Computed values

Compound & Space group & System & Method & Remark & Result \\
\hline
trigonal HgZn₂Te₃ & P3m1, no. 156 & (112̄0) facet, 8.8 Å thick film & PBEsol & - & computed Eg (direct) 1.262 eV \\
tetragonal vanadium(II) fluoride (VF₂) & P4₂/mnm, no. 136 & neutral F monovacancy, 24-atom supercell at +0.5% (001) epitaxial strain & PBEsol & - & computed occupied-unoccupied gap 0.000 eV \\
trigonal TaWMo & P3m1, no. 156 & neutral antisite Mo on the Ta sublattice, calculated in a cell of 27 atoms & PBE & - & DOS within ~0.4 eV of EF 0.495 states/eV per atom \\
Si4Ge3C & P-43m & - & LDA & - & volume per atom 17.8 A^3/atom \\
orthorhombic tin(II) sulfide (SnS) & Pnma, no. 62 & (010) facet, 6.0 Å thick film & PBE & doubtful: it includes the strain energy of another functional's geometry & surface energy σ 0.36 J/m² \\
cubic lead difluoride (PbF₂) & Fm3̄m, no. 225 & (111) facet, 10.2 Å thick film & HSE06@PBE & - & CBM depth below vacuum 2.07 eV \\
YSc2InN4 & I4/mmm & (100) surface, 4.6 Å film & RPBE & - & CBM depth below vacuum 1.72 eV \\
rhombohedral tantalum(IV) sulfide (TaS₂) & R3̄m, no. 166 & sheet, 5-layer & LDA (VWN) & doubtful: it includes the strain energy of another functional's geometry & cleavage energy Ecl 0.26 J/m² \\
orthorhombic Ba₂HfZrSO₅ & Imma, no. 74 & - & AM05 & - & hole effective mass mh* harmonically averaged over directions 0.922 mₑ \\
orthorhombic CrFe₂ & Fmmm, no. 69 & - & PBEsol & not the ground state & volume per atom 10.9 A^3/atom \\
orthorhombic TaNbW₂O₈ & Cmm2, no. 35 & - & PBEsol & - & DOS within ~0.4 eV of EF 0.378 states/eV per atom; energy of mixing ΔE_mix (reference states: NbWO₄ and TaWO₄, both in space group P4̄21m) -1.783 meV atom⁻¹ \\
rhombohedral Sn₂Se₃S & R3̄m, no. 166 & - & PBE & - & Hill-averaged shear modulus GH 20.37 GPa; aggregate Young's modulus Y (VRH) 50.50 GPa; highest Gamma-point phonon wavenumber of the calculated cell 280.4 cm^-1; energy of mixing ΔE_mix (reference states: SnS₂ and SnSe₂, both in space group Fd3̄m) 2.457 meV atom⁻¹; isotropic Poisson ratio (VRH) 0.240; longitudinal wave velocity of the polycrystalline aggregate 3.401 km s⁻¹ \\